## Cd$_{4}$Zn$_{3}$S$_{6}$Se [R3m, No. 160], under 4 GPa
vdW-DF2 results
calculated E$_{g}$: 0.38 eV

## yttrium indium selenide (YInSe$_{2}$) [R3m, No. 160]
BEEF-vdW results
calculated E$_{g}$: 0.84 eV

## HfSi$_{2}$C$_{3}$ [Imm2, No. 44]
LAK results
calculated E$_{g}$: 0.98 eV

## Cu$_{2}$HgSiSe$_{2}$S$_{2}$ [Fmm2, No. 42]
PBEsol+SOC results
calculated E$_{g}$: 0.29 eV

## lanthanum lutetium niobium oxide (LaLuNb$_{2}$O$_{8}$) [Cm, No. 8]
HSE06 results
calculated E$_{g}$: 4.33 eV

## δ-WN [P-6m2], +2.25% shear strain between [0001] and [1-100]
mBEEF results
calculated E$_{g}$: 0.00 eV

## cobalt telluride (CoTe$_{5}$) [P2/m, No. 10], under 1 GPa
r2SCAN results
calculated E$_{g}$: 0.00 eV

## Mg$_{2}$SnGeAs$_{4}$ [I$\bar{4}$, No. 82]
HSE06 results
calculated E$_{g}$: 1.39 eV

## Y2In3Al3 [Pmmm]
HSE12s results
calculated E$_{g}$: 0.00 eV

## 2H-WS$_{2}$, uniaxial [11$\bar{2}$0] strain of +1.5%
vdW-DF-cx results
calculated E$_{g}$: 0.88 eV
measured: unstrained WS2 (2H, P63/mmc): band gap 1.35 eV (single crystal, 300 K, indirect, optical absorption)

## Sc-Zr-Pd-Pt compound Sc$_{2}$ZrPdPt$_{2}$ [C2/c, No. 15], (001)-plane biaxial strain: -1%
MS-PBEl results
calculated E$_{g}$: 0.00 eV

## Ga$_{3}$PSb$_{2}$ [P3m1, No. 156], shear strain of +4.5% between the [0001] and [11$\bar{2}$0] directions
optB86b-vdW results
calculated E$_{g}$: 0.00 eV

## Cu$_{2}$SnS$_{2}$Te [Imm2, No. 44], under 12 GPa
r2SCAN results
calculated E$_{g}$: 0.42 eV

## rutile GeO2 [P42/mnm], +1.5% shear strain between [001] and [100]
LDA results
calculated E$_{g}$: 1.73 eV
measured: unstrained GeO2 (rutile, P42/mnm): band gap 4.68 eV

## AgAl [Pm]
HSE06 results
calculated E$_{g}$: 0.00 eV

## Sr$_{2}$Mg$_{2}$PdPtSi$_{4}$ [C222, No. 21]
OFR2 results
calculated E$_{g}$: 0.00 eV